{"compound": "Ag2 Ge1 Si1 Sr1", "space_group": "No. 42", "method": "hybrid DFT (HSE06)", "calculated band gap [eV]": 0.0}
{"compound": "zinc-blende GaSb", "space_group": "F-43m", "system": "+2.4% biaxial strain in the (111) plane, other dimensions held", "method": "SCAN0", "remark": "doubtful", "calculated E_g^dir [eV]": 0.885, "measured": "unstrained GaSb (zinc-blende, F-43m): band gap 0.68 eV (direct)"}
{"compound": "Be2 Mg1 P2", "space_group": "No. 164", "system": "keeping the MgBe2As2 lattice", "method": "PET-OMat-S (machine-learned potential)", "minimum optical phonon frequency ω_min at the Γ point (imaginary modes negative) [cm^-1]": 130.3}
{"compound": "Ba5 Bi2 O2", "space_group": "No. 123", "method": "hybrid DFT (HSE06)", "ΔE_f [eV per atom]": -1.8}